DFT results

## InGaZnO4 (P2/m), vacancy of In, with its cations ordered, in its lowest form at each charge
DD-r²SCAN results
remark: not checked against measurements
lowest principal value of the elastic dipole (positive if it expands the crystal) (charge -3, Fermi level at the valence band top): -0.4 eV
middle principal value of the elastic dipole (positive if it expands the crystal) (charge -3, Fermi level at the valence band top): 2.8 eV
highest principal value of the elastic dipole (positive if it expands the crystal) (charge -3, Fermi level at the valence band top): 4.4 eV

## the reactant complex of the gas-phase ligand exchange NbBr5 + SiH3N(CH3)2 → Nb(N(CH3)2)Br4 + SiH3Br, singlet
ωB97X-D3(BJ) results
Nb-Br distance (bond that the reaction breaks): 2.48 Å
Nb-Br Mayer bond order (bond that the reaction breaks): 1.12
Si-N distance (bond that the reaction breaks): 1.80 Å
Si-N Mayer bond order (bond that the reaction breaks): 0.86
Nb-N distance (bond that the reaction forms): 2.47 Å
Nb-N Mayer bond order (bond that the reaction forms): 0.34